Simulation summary

adsorbed rhenium cluster of 6 atoms on single-layer WS2, most favorable adsorption geometry found, cluster unreacted with the surface; r2SCAN+rVV10 (remark: this method missed its lab check); energy per atom relative to the bulk metal 3.31 eV; mean adsorption energy per atom relative to free atoms (positive = exothermic) 4.65 eV
additional N atom in a-Ru72B28, model-averaged, top saddle of the lowest-energy percolating diffusion path; r2SCAN meta-GGA (remark: a learned potential made the glass); distance from N to the nearest host atom 1.78 Å; CN of N 5.3
H3PO4-assisted hydrolysis of the Si–O bond in Si(OH)3-OHf(OH)3 (hafnium silicate cluster model) in aqueous solution, 3 extra explicit H2O, [etchant] = 1 M, associative pathway; r2SCAN-D4/SMD//B3LYP-D4 (remark: this method missed its lab check; includes the metal's uptake of water; the metal may hold too few waters; forms with a further bridge, which can be much lower, were left out); G_rel of the intermediate (adduct, 25 °C, separated reactants as reference) 2.9 kJ mol⁻¹; ΔGPC relative to isolated reactants (T = 25 °C) -83.5 kJ mol⁻¹
the gas-phase addition OsO4 + CH3OH → OsO3(CH3O)(OH); ωB97X-D3(BJ); Hirshfeld atomic charge on osmium in reactant 1 0.97 e; reacting H-O bond distance in reactant 2 0.96 Å; second-reactant Mayer bond order for the H–O bond that undergoes reaction 0.98